We ran r2SCAN, from the elastic constants on ZnSb4O9 [P2/c] and found that its longitudinal sound speed of a polycrystal is 4.96 km/s, its shear sound speed of a polycrystal is 2.61 km/s and its Debye temperature from the elastic constants is 363 K.
We ran r2SCAN+rVV10, from the elastic constants on AgIn<sub>5</sub>Se<sub>8</sub> [P-42m, no. 111] and found that its longitudinal sound speed of a polycrystal is 3.14 km/s, its shear sound speed of a polycrystal is 1.66 km/s and its Debye temperature from the elastic constants is 179 K.
When Mg<sub>3</sub>FeO<sub>4</sub> [C2/m, no. 12] is calculated with r2SCAN+U, from the elastic constants, the longitudinal sound speed of a polycrystal is 8.73 km/s, the shear sound speed of a polycrystal is 5.20 km/s and the Debye temperature from the elastic constants is 806 K.
We ran r2SCAN, from the elastic constants on Ruddlesden–Popper Sr<sub>3</sub>Sn<sub>2</sub>O<sub>7</sub> [Cmc2<sub>1</sub>, no. 36] and found that its longitudinal sound speed of a polycrystal is 6.12 km/s, its shear sound speed of a polycrystal is 3.31 km/s and its Debye temperature from the elastic constants is 453 K.
We ran r2SCAN, from the elastic constants on Gd<sub>4</sub>O<sub>4</sub>Se<sub>3</sub> [Amm2, no. 38] and found that its longitudinal sound speed of a polycrystal is 4.30 km/s, its shear sound speed of a polycrystal is 2.16 km/s and its Debye temperature from the elastic constants is 266 K.
We ran r2SCAN, from the elastic constants on BaSr<sub>2</sub>(PO<sub>4</sub>)<sub>2</sub> [R-3m, no. 166] and found that its longitudinal sound speed of a polycrystal is 5.59 km/s, its shear sound speed of a polycrystal is 3.04 km/s and its Debye temperature from the elastic constants is 422 K.
We ran r2SCAN+U, from the elastic constants on K2V3O8 [P4bm] and found that its longitudinal sound speed of a polycrystal is 4.84 km/s, its shear sound speed of a polycrystal is 2.58 km/s and its Debye temperature from the elastic constants is 308 K.
When spinel manganese gallate is calculated with r2SCAN+U, from the elastic constants, the longitudinal sound speed of a polycrystal is 7.00 km/s, the shear sound speed of a polycrystal is 3.50 km/s and the Debye temperature from the elastic constants is 524 K.